Task: estimate the DFT-r2SCAN result for hexagonal ScV3B8 [P6/mmm, #191].
Answer: cell length a 3.012 Å and c-axis lattice parameter 12.60 Å

Q: What does BLYP give for Au_Nb in hexagonal Nb3Te4 [P63/m, #176] (1 in 12)?
A: The DOS near E_F (about ±0.4 eV) is 0.468 states/eV per atom.

Q: What does r2SCAN-L give for trigonal MgYIn [P31m, #157]?
A: The DOS near E_F (about ±0.4 eV) is 0.317 states/eV per atom.

Task: estimate the HSEsol result for a (100) film of Ta4N5 (about 14 Å thick, with C for the outermost N) (remark: doubtful).
Answer: electron work function 3.7 eV

Q: What does DFT-HSE06 give for Va_C^0 (next to 6 Ti) in rhombohedral HfTi4C2N3 [R3m, #160] (40-atom cell, from the pure elements) (remark: doubtful: it includes the strain energy of another functional's geometry)?
A: The ΔE_f is 1.2 eV.

Task: estimate the DFT-HSE06 result for Mg_P^0 in tetragonal SrMgPd5P2 [P4/mmm, #123] (36-atom cell).
Answer: DOS near E_F (about ±0.4 eV) 0.241 states/eV per atom

Task: estimate the DFT-r2SCAN result for Ge_Ga in hexagonal Ta4ZnGaC2 [P-6m2, #187] (1 in 4).
Answer: DOS near E_F (about ±0.4 eV) 0.364 states/eV per atom

Task: estimate the DFT-r2SCAN result for Al substituting for Mn in Mn2VPO7 [Cm] (1 in 8).
Answer: cell length a 6.425 Å, lattice constant b 8.470 Å, c-axis lattice parameter 4.806 Å, average bond length at the dopant site (6 nearest neighbors) 1.976 Å and ΔV_atom/V_atom -1.604 %